La₃GaSe₂ [Fddd] by hybrid DFT (HSE06) -> calculated band gap Eg 0.00 eV
Mo2Co21B6 [Fm-3m] by DFT (r2SCAN) -> site magnetic moment (max.) 2.12 μ_B, μ0M 1.03 T, absolute DOS spin polarization at EF 44 %, ferromagnetic stabilization energy relative to the lowest competing magnetic order 20 meV per magnetic atom
Gd₂ZrO₅ [C2/c] by DFT (r2SCAN) -> site magnetic moment (max.) 6.83 μ_B, μ0M 0.00 T, ferromagnetic stabilization energy relative to the lowest competing magnetic order -2 meV per magnetic atom
Zr3Ta3N [Fd-3m] by DFT (LDA) -> formation energy -0.58 eV per atom